According to r²SCAN, Pd₁₂GaBi₃ in P4/mmm, #123 has an unscreened free-carrier plasma energy ħω_p of 3.15 eV, a minimum unscreened plasma energy over polarizations of 2.55 eV, a −ε1/ε2 at 633 nm of 0.10, a solar energy absorption of an opaque layer of 37 %, a visible transmittance T_vis at a film thickness of 10 nm of 13 % and a hyperbolic bandwidth of 0.00 eV. According to r²SCAN, La5In4Al in P4/mmm has an unscreened free-carrier plasma energy ħω_p of 3.00 eV, a minimum unscreened plasma energy over polarizations of 2.71 eV, a lowest plasmon energy of 11.62 eV, a −ε1/ε2 at 633 nm of 0.11, a solar energy absorption of an opaque layer of 38 % and a visible transmittance T_vis at a film thickness of 10 nm of 20 %. At the r²SCAN level, Cr₂CAs in P6₃/mmc, #194 shows an unscreened free-carrier plasma energy ħω_p of 2.93 eV, a minimum unscreened plasma energy over polarizations of 2.80 eV, a lowest plasmon energy of 21.35 eV, a solar energy absorption of an opaque layer of 47 %, a visible transmittance T_vis at a film thickness of 10 nm of 21 % and a hyperbolic bandwidth of 0.00 eV. According to r²SCAN, MoCrRh2 in I4/mmm has an unscreened free-carrier plasma energy ħω_p of 5.08 eV, a minimum unscreened plasma energy over polarizations of 4.58 eV, a lowest plasmon energy of 9.71 eV, a solar energy absorption of an opaque layer of 33 %, a visible transmittance T_vis at a film thickness of 10 nm of 8 % and a hyperbolic bandwidth of 0.00 eV. According to r2SCAN+U, LaZn₃Ti₄O₁₂ in Im3̄, #204 has an unscreened free-carrier plasma energy ħω_p of 1.54 eV, a lowest plasmon energy of 0.96 eV, a width Δ(ħω) of the transparency band above the plasmon of 0.00 eV, a solar energy absorption of an opaque layer of 83 %, a visible transmittance T_vis at a film thickness of 10 nm of 93 % and an average interband ε₂ between 800 and 2500 nm of 2.4. At the r²SCAN level, Sc6AlTe2 in P-62m shows an unscreened free-carrier plasma energy ħω_p of 1.87 eV, a minimum unscreened plasma energy over polarizations of 1.37 eV, a lowest plasmon energy of 15.22 eV, a −ε1/ε2 at 633 nm of 0.09, a solar energy absorption of an opaque layer of 51 % and a visible transmittance T_vis at a film thickness of 10 nm of 35 %. According to r²SCAN, Ca₂Ni₆P₃ in P6̄2m, #189 has an unscreened free-carrier plasma energy ħω_p of 2.79 eV, a minimum unscreened plasma energy over polarizations of 2.73 eV, a lowest plasmon energy of 16.66 eV, a −ε1/ε2 at 633 nm of 0.22, a solar energy absorption of an opaque layer of 41 % and a visible transmittance T_vis at a film thickness of 10 nm of 24 %. At the r²SCAN level, Mg₅AuIn₄ in P4/mmm, #123 shows an unscreened free-carrier plasma energy ħω_p of 8.63 eV, a minimum unscreened plasma energy over polarizations of 7.36 eV, a lowest plasmon energy of 11.18 eV, a −ε1/ε2 at 633 nm of 1.9, a solar energy absorption of an opaque layer of 15 % and a visible transmittance T_vis at a film thickness of 10 nm of 20 %.